Q: What does LAK on r2SCAN geometries give for Al-doped Si<sub>3</sub>Ge (P-4m2, 1.56% of Ge sites substituted, 1.9×10²⁰ cm⁻³) (ordered alloy, neutral dopants in a periodic supercell, undoped r2SCAN lattice parameters, without SOC) (remark: the same calculation in HSE06 missed its lab check)?
A: The computed doping-induced band gap change between the host-like band edges is -0.028 eV.

Q: What does PBE0-D3(BJ) give for the gas-phase reaction Cr(C2Me2)(CO)5 → Cr(C2Me2)(CO)4 + CO (C2Me2: 2-butyne) (remark: this method missed its lab check)?
A: The DH_298 (bond dissociation enthalpy) is 70.9 kJ mol⁻¹ and the reaction entropy at a temperature of 298 K and a pressure of 1 bar is 148 J/(mol K).

Q: What does HSE06 give for H at an interstitial site (H<sub>i</sub>) in rock-salt MgO (charge 0, spin 1/2, about Td symmetry, nucleus: Mg with 6 O at 2.06 to 2.11 Å, 3.51 Å from the atom with the most spin, mean of 12 alike) (remark: this charge is never the stable one; the isotropic part lacks core polarization)?
A: The isotropic part of the ²⁵Mg hyperfine tensor is -0.59 MHz and the anisotropic ²⁵Mg hyperfine coupling constant b (A∥ = a + 2b) is -0.15 MHz.

Q: What does rev-vdW-DF2 give for the reaction CHCHCHCO* → CHCHCH* + CO* on Rh(211)?
A: The carbon–carbon distance in the transition structure (bond being broken) is 1.74 Å, the magnitude of the imaginary vibrational wavenumber at the saddle point, slab kept rigid is 358 cm^-1, the q<sub>ads</sub>(TS), net Bader charge is -0.45 e and the zero-point energy contribution to the forward activation barrier is -0.07 eV.

Q: What does scalar-relativistic ωB97M-V give for an isolated system of one neutral neon atom and one neutral gold atom (lowest-energy state found, with respect to the isolated atoms) (remark: not checked against measurements)?
A: The potential energy of interaction with the atoms 0.6 Å apart is 660.3 eV, the potential energy of interaction with the atoms 0.7 Å apart is 385.9 eV, the potential energy of interaction with the atoms 0.8 Å apart is 235.5 eV, the potential energy of interaction with the atoms 0.9 Å apart is 147.4 eV, the potential energy of interaction with the atoms 1 Å apart is 93.46 eV and the potential energy of interaction with the atoms 1.1 Å apart is 59.92 eV.

Task: estimate the PBEsol result for the band of the bend of NH bonded to two Si (mixed with the antisymmetric Si-N stretch of NH bonded to two Si; the higher in wavenumber of 2 such; 9 modes per cell) on β-Si<sub>3</sub>N<sub>4</sub>(0001) with 6.0 NH<sub>2</sub>/nm² and 6.0 NH/nm² (cell area 1.5 nm²) (remark: not checked against measurements; rough, from few k-points).
Answer: infrared intensity per cell, sum of the two in-plane polarizations 1900 km/mol

Task: estimate the rev-vdW-DF2 result for a substitutional Cu atom in the top layer of Ru(0001).
Answer: height h of Cu above the top atoms of the bare surface 0.12 Å, off-site relaxation distance of copper 0.12 Å, shortest Cu–Ru distance 2.68 Å, QTAIM charge of Cu 0.01 e and maximum host-atom displacement 0.04 Å

Task: estimate the LDA result for tetragonal ZrO<sub>2</sub> (P42/nmc) whose cation sites are 3.12% Gd and 3.12% Ga and whose O sites are 1.56% vacant for charge compensation (no applied stress, one SQS realization with cell contents Zr<sub>30</sub>GdGaO<sub>63</sub>) (remark: the same calculation in r2SCAN+rVV10 missed its lab check).
Answer: relative energy with respect to the ferroelectric Pca2_1 phase -23.3 meV per formula unit

Task: estimate the r2SCAN-D4/SMD//B3LYP-D4 result for the Si-O hydrolysis step in acidic wet etching of SiO<sub>2</sub> (modeled by the Si(OH)<sub>3</sub>-OSi(OH)<sub>3</sub> cluster) with aqueous H<sub>3</sub>O⁺ (associative attack at 1 molar etchant, with 3 more water molecules included explicitly) (remark: this method missed its lab check; probably too high, as the hydronium must stay beside the bond).
Answer: ΔG of the reactant complex vs. separated reactants (25 °C) 14.8 kJ mol⁻¹, ΔG at 25 °C from the separated reactants to the first transition state (Si–O bond formation with hydrogen transfer) 83.6 kJ mol⁻¹, relative Gibbs energy of the intermediate adduct (25 °C, separated reactants taken as zero) 79.0 kJ mol⁻¹, free-energy change from the separated reactants to the second transition state (Si–O bond scission accompanied by hydrogen transfer) at 25 °C 80.1 kJ mol⁻¹ and relative Gibbs energy of the post-reaction complex (25 °C, separated reactants as zero) 38.4 kJ mol⁻¹

Task: estimate the CCSD(T)//ωB97X-D3(BJ) result for gas-phase negative ion formation via e⁻ + CuHCl → CuCl + H⁻ (remark: not checked against measurements).
Answer: thermodynamic threshold energy at 0 K 0.66 eV

Task: estimate the ωB97M-V//ωB97X-D3(BJ) result for gaseous GaHI2 (name: hydridodiiodogallium).
Answer: cation relaxation energy (E<sub>relaxed</sub> − E<sub>neutral</sub> geometry) -0.51 eV and energy change of the anion on relaxation from the neutral geometry -1.09 eV

Q: What does r2SCAN+rVV10 on rev-vdW-DF2 geometries give for an ordered monolayer of the thiol C12H23F3S (R-SH → RS* + H*, R = 12,12,12-trifluorododecyl, H* on a surface anion) on bare α-Al2O3(0001) (3.41 molecules per nm², 2 per cell) (remark: not checked against measurements)?
A: The energy of reaction per attached molecule starting from the unfunctionalised substrate and the gas (negative if downhill) is -2.47 eV.